Computed values

* wurtzite AlN with Ca on 8.33% of the cation sites and Si on 8.33% of the cation sites, (0001) film at -3% biaxial strain, one quasi-random Al40Ca4Si4N48 cell, single domain: DFT-LDA (remark: the same calculation in r2SCAN+rVV10 missed its lab check) piezoelectric constant d33,f of a clamped film (along its normal) 2.72 pm/V
* La in place of Hf at the 180° domain wall on (010) in polar orthorhombic (Pca21) HfO2, with the tetragonal pattern kept and the polar layers in register, charge -1, defect at (0, 0, 0) of the non-polar parent's cell, one defect per 53 Å² of wall: LDA on r2SCAN+rVV10 geometries (remark: not checked against measurements; uncorrected for its images' field, which can attract the wall) binding energy to the wall (positive if they attract) 0.290 eV, size of its energy difference between the two domains 0.001 eV
* antipolar Pbca HfO2 co-doped with 6.25% Al and 3.12% Si on the cation sublattice and charge-compensated by 1.56% vacancies on the O sublattice, zero external stress, random alloy modelled by one Hf29Al2SiO63 SQS: r2SCAN+rVV10 (remark: not checked against measurements) energy relative to the polar Pca21 phase 4.8 meV per formula unit
* BPSG with an atomic ratio B:P:Si = 3:2:14 (modeled as Si28B6P4O75), one HCl molecule, most stable site in a single supercell, center 3.07 Å from the nearest unperturbed host atom, shortest guest–host distance d(H–O) = 1.88 Å, static: r2SCAN+rVV10 (remark: the glass is a bond-switching model; for the intact gas, which may also react with the glass) Bader charge of the molecule 0.00 e, bond length in the molecule 1.295 Å, largest displacement of an atom of the glass 0.10 Å, strain energy of the glass 0.05 eV